{"compound": "GdThPd2", "space_group": "Amm2", "method": "r²SCAN", "Re εr at 633 nm wavelength": -0.42, "ε″(633 nm)": 16}
{"compound": "BaCaLa2Se4", "space_group": "P2/m", "method": "r2SCAN+rVV10", "L*": 38, "CIELAB a*": 8, "CIELAB b*": -1, "CIELAB chroma C*": 9}
{"compound": "La2Ru2Ga3", "space_group": "P-1", "method": "r²SCAN", "reflectivity at 450 nm [%]": 51, "reflectivity at 550 nm [%]": 53, "reflectivity at 633 nm [%]": 55, "reflectivity at 650 nm [%]": 55}
{"compound": "NbPd12Sn3", "space_group": "P4/mmm", "method": "r²SCAN", "per-atom electron population of the occupied Sn(5p) states": 2.4, "occupied Sn 5p band centre relative to EF [eV]": -4.52}